{"compound": "Pr2ZnPdO6", "space_group": "P21/c", "method": "DFT (r2SCAN)", "field gradient Vzz (Zn) [×10²¹ V/m²]": -0.97, "field gradient's asymmetry (Zn)": 0.61, "quadrupole coupling size (Zn) [MHz]": 2.86, "highest NQR line (Zn) [MHz]": 0.808}